Computed values

Crystal  Symmetry  Method  Distance from In to its farthest first-shell neighbor [Å]
InAlPAs  Pmm2, no. 25  GGA-PBE  2.634